Zn2WO4 (C2/c) by r2SCAN+U => volumetric mass density 6.71 g/cc, energy relative to competing phases 133 meV atom⁻¹
Ni3Hg2O8 (C2/m, no. 12) by r2SCAN+U => volumetric mass density 8.10 g/cc, energy relative to competing phases 94 meV atom⁻¹
Ho4Si2As3 (P-3m1, no. 164) by r2SCAN meta-GGA => volumetric mass density 7.81 g/cc, energy relative to competing phases 28 meV atom⁻¹, total density of states (TDOS) at EF 0.14 per eV per atom
rhombohedral Sb2Te3 (R-3m) by r2SCAN+D4 => volumetric mass density 6.28 g/cc, energy relative to competing phases -36 meV atom⁻¹; vs experiment: density 6.52 g/cm³
TaBiLi6O8 (P2, no. 3) by HSE06 hybrid DFT => volumetric mass density 5.94 g/cc, energy relative to competing phases 16 meV atom⁻¹
ordered Hf0.5Ti0.5Tl (I4/mmm, no. 139) by r2SCAN meta-GGA => volumetric mass density 12.55 g/cc, atomization energy per atom 3.74 eV/atom, total density of states (TDOS) at EF 0.652 per eV per atom
SrIn2S4 (Pnma) by r2SCAN+rVV10 => volumetric mass density 4.74 g/cc, energy relative to competing phases -46 meV atom⁻¹, atomization energy per atom 4.10 eV/atom
V6LiO7 (R-3m, no. 166) by r2SCAN meta-GGA => volumetric mass density 5.25 g/cc, energy relative to competing phases 67 meV atom⁻¹, atomization energy per atom 5.83 eV/atom, total density of states (TDOS) at EF 0.24 per eV per atom
L12 Rh3Th by r2SCAN meta-GGA => volumetric mass density 13.00 g/cc, energy relative to competing phases -46 meV atom⁻¹, atomization energy per atom 6.30 eV/atom, total density of states (TDOS) at EF 0.77 per eV per atom
GeSbTe2I (P321, no. 150) by r2SCAN+rVV10 => volumetric mass density 5.71 g/cc, energy relative to competing phases 39 meV atom⁻¹, atomization energy per atom 2.81 eV/atom
VInMg2N4 (I-42m, no. 121) by r2SCAN+rVV10 => volumetric mass density 4.41 g/cc, energy relative to competing phases 41 meV atom⁻¹, atomization energy per atom 4.69 eV/atom
CaCdBeSO4F4 (I-4m2, no. 119) by r2SCAN meta-GGA => volumetric mass density 3.86 g/cc, atomization energy per atom 4.74 eV/atom